Calculated properties

Formula	Case	Functional	Remark	Core-level In 3d binding-energy shift (relative to its element's mean in the defect-free film) [eV]
InGaZnO4 (amorphous)	In atom (with a share of the trapped electrons; neighbours O at 2.10, 2.13, 2.15 and 2.20 Å; nearest metal Ga at 2.97 Å; 3.29 Å from the defect) at interstitial H (charge -1; as a hydroxyl; nearest metals Zn at 2.4 Å, Ga at 2.4 Å, Zn at 2.7 Å, In at 3.1 Å and In at 3.3 Å)	r²SCAN ΔSCF	not checked against measurements; a learned potential made the glass; metals trap two of the electrons, and in HSE06 such forms are almost never as stable as charge +1; includes a lasting rearrangement of the glass; without the cell's charged background, about 0.2 eV higher per unit of positive charge	-0.28